First-principles data

* Co3La2Ru(10-10) surface [#194], 8.9 Å film: PET-OMat-S (machine-learned potential) E_surf 0.7 J/m2